Calculated properties

* La2Pt8B (lanthanum platinum boride) [Amm2]: r2SCAN imaginary part of the interband dielectric function at 0.5 eV 77, imaginary part of the interband dielectric function at 0.75 eV 45, imaginary part of the interband dielectric function at 1 eV 39, imaginary part of the interband dielectric function at 1.25 eV 31, imaginary part of the interband dielectric function at 1.5 eV 32, imaginary part of the interband dielectric function at 2 eV 27